Calculated properties

According to harmonic transition-state theory on RPBE//rev-vdW-DF2, the dissociation of adsorbed CH3N into adsorbed CH2N and H on the Al/Ru-terminated RuAl(110) surface has a base-10 logarithm of the forward reaction rate constant in s⁻¹ at 200 °C of 9.1, a base-10 logarithm of the forward reaction rate constant in s⁻¹ at 300 °C of 9.7, a base-10 logarithm of the forward reaction rate constant in s⁻¹ at 400 °C of 10.1 and a log10 of the reverse rate constant in s⁻¹ at 300 °C, per site at unit coverages of 8.2.

According to harmonic transition-state theory on r2SCAN+rVV10//rev-vdW-DF2, the reaction Mo((CH3)3CN)2Cl2* → Mo(CH3C(CH2)(CH3)N)((CH3)3CN)Cl2* + H* on Mo(110) precovered with 11.4 Si per nm² (1.75 nm² cell) (remark: the same calculation in rev-vdW-DF2 missed its lab check on clean surfaces' barriers; the surface itself rearranges; an adsorbed state may be short-lived; may be too fast, as any rise to the separated fragments isn't counted) has a base-10 logarithm of the forward reaction rate constant in s⁻¹ at 200 °C of -4.7, a base-10 logarithm of the forward reaction rate constant in s⁻¹ at 300 °C of -1.7 and a base-10 logarithm of the forward reaction rate constant in s⁻¹ at 400 °C of 0.4.

At the harmonic transition-state theory on RPBE//rev-vdW-DF2 level, CH2CHNH2* → CHCHNH2* + H* on the Al-terminated NiAl(100) surface shows a base-10 logarithm of the forward reaction rate constant in s⁻¹ at 200 °C of -0.5, a base-10 logarithm of the forward reaction rate constant in s⁻¹ at 300 °C of 1.9, a base-10 logarithm of the forward reaction rate constant in s⁻¹ at 400 °C of 3.6, a log10 of the reverse rate constant in s⁻¹ at 300 °C, per site at unit coverages of -0.3 and a log10 of the reactive sticking coefficient at 300 °C of -1.8.

At the harmonic transition-state theory on r2SCAN+rVV10//rev-vdW-DF2 level, RhCl(PF3)2* → RhCl(PF3)* + PF3* on Rh(111) precovered with 5.1 O atoms/nm² (1.57 nm² cell) (remark: the same calculation in rev-vdW-DF2 missed its lab check on clean surfaces' barriers; the barrier may be too high, as the path starts above the reactants' lowest state; the slab's lower magnetic state isn't used; may be too fast, as any rise to the separated fragments isn't counted) shows a base-10 logarithm of the forward reaction rate constant in s⁻¹ at 200 °C of 7.1, a base-10 logarithm of the forward reaction rate constant in s⁻¹ at 300 °C of 8.1, a base-10 logarithm of the forward reaction rate constant in s⁻¹ at 400 °C of 8.7 and a log10 of the reactive uptake coefficient at 300 °C, excluding site blocking by the layer of 0.0.

At the harmonic transition-state theory on optB88-vdW//rev-vdW-DF2 level, the reaction Ru(CH2CHCHCH2)(PhEt)* → Ru(PhEt)* + CH2CHCHCH2* on Ru(10-11) (PhEt: ethylbenzene) (remark: the same calculation in rev-vdW-DF2 missed its lab check on barriers; an adsorbate's ring lies on the surface, and has nearly left its metal) shows a base-10 logarithm of the forward reaction rate constant in s⁻¹ at 200 °C of 11.5, a base-10 logarithm of the forward reaction rate constant in s⁻¹ at 300 °C of 11.7 and a base-10 logarithm of the forward reaction rate constant in s⁻¹ at 400 °C of 11.9.

At the harmonic transition-state theory on rev-vdW-DF2 level, CH3CCH(ads) → CH2CCH(ads) + H(ads) on the Ir(100) surface (remark: this method missed its lab check on barriers) shows a base-10 logarithm of the forward reaction rate constant in s⁻¹ at 200 °C of 7.1, a base-10 logarithm of the forward reaction rate constant in s⁻¹ at 300 °C of 8.1, a base-10 logarithm of the forward reaction rate constant in s⁻¹ at 400 °C of 8.8, a log10 of the reverse rate constant in s⁻¹ at 300 °C, per site at unit coverages of 6.3 and a log10 of the reactive sticking coefficient at 300 °C of 0.0.

At the harmonic transition-state theory on optB88-vdW//rev-vdW-DF2 level, the reaction COH* → OH* + C* on Al/Cu-terminated η2-CuAl(001) (axes b < c < a) (remark: the same calculation in rev-vdW-DF2 missed its lab check on barriers) shows a base-10 logarithm of the forward reaction rate constant in s⁻¹ at 200 °C of 12.7, a base-10 logarithm of the forward reaction rate constant in s⁻¹ at 300 °C of 12.8, a base-10 logarithm of the forward reaction rate constant in s⁻¹ at 400 °C of 12.9 and a log10 of the reverse rate constant in s⁻¹ at 300 °C, per site at unit coverages of -2.5.

According to harmonic transition-state theory on optB88-vdW//rev-vdW-DF2, the reaction Al(C2H5)Cl2* → Al(C2H5)Cl* + Cl* on Al-terminated D023-ZrAl3(110) (remark: the same calculation in rev-vdW-DF2 missed its lab check on barriers) has a base-10 logarithm of the forward reaction rate constant in s⁻¹ at 200 °C of 11.5, a base-10 logarithm of the forward reaction rate constant in s⁻¹ at 300 °C of 11.7, a base-10 logarithm of the forward reaction rate constant in s⁻¹ at 400 °C of 11.9, a log10 of the reverse rate constant in s⁻¹ at 300 °C, per site at unit coverages of 11.6 and a log10 of the reactive sticking coefficient at 300 °C of 0.0.

According to harmonic transition-state theory on r2SCAN+rVV10//rev-vdW-DF2, Cl loss from SiBr3Cl* to give SiBr3* and Cl* on the Si-terminated (210) facet of HfSi (axis convention b < c < a) (remark: the same calculation in rev-vdW-DF2 missed its lab check on barriers; the path may rise further; only an estimate, as no saddle converged; further bonds break past the saddle) has a base-10 logarithm of the forward reaction rate constant in s⁻¹ at 200 °C of 12.1, a base-10 logarithm of the forward reaction rate constant in s⁻¹ at 300 °C of 12.1, a base-10 logarithm of the forward reaction rate constant in s⁻¹ at 400 °C of 12.1, a log10 of the reverse rate constant in s⁻¹ at 300 °C, per site at unit coverages of -8.9 and a log10 of the reactive sticking coefficient at 300 °C of 0.0.

According to harmonic transition-state theory on optB88-vdW//rev-vdW-DF2, CH2N* → HCN* + H* on the Al-terminated Ni2Al3(10-11) surface (remark: the same calculation in rev-vdW-DF2 missed its lab check on barriers) has a base-10 logarithm of the forward reaction rate constant in s⁻¹ at 200 °C of 1.6, a base-10 logarithm of the forward reaction rate constant in s⁻¹ at 300 °C of 3.6, a base-10 logarithm of the forward reaction rate constant in s⁻¹ at 400 °C of 5.1 and a log10 of the reverse rate constant in s⁻¹ at 300 °C, per site at unit coverages of 3.1.

At the harmonic transition-state theory on rev-vdW-DF2 level, the reaction SiF2N(CH3)2* → N(CH3)2* + SiF2* on Si/Ti-terminated C54-TiSi2(131) (axes a < b < c) (remark: this method missed its lab check on barriers) shows a base-10 logarithm of the forward reaction rate constant in s⁻¹ at 200 °C of 8.2, a base-10 logarithm of the forward reaction rate constant in s⁻¹ at 300 °C of 9.1, a base-10 logarithm of the forward reaction rate constant in s⁻¹ at 400 °C of 9.8 and a log10 of the reverse rate constant in s⁻¹ at 300 °C, per site at unit coverages of 9.2.